Calculated properties

Formula  System  Functional  Remark  Binding energy (positive if bound) relative to interstitial H 4.7 Å into the amorphous GeO2 (Fermi level at the VBM of Ge) [eV]  Binding energy (positive if bound) relative to interstitial H 4.7 Å into the amorphous GeO2 (Fermi level at mid-gap of Ge) [eV]
Ge dangling bond with three O back-bonds plus an added H atom near the interface between GeO2 and Ge(111)  distance from interface 2 into the amorphous GeO2: 5.9 Å  HSE  one site in one model; its depth differs with its charge; a lower structure may be missing; not checked against measurements  0.59  1.25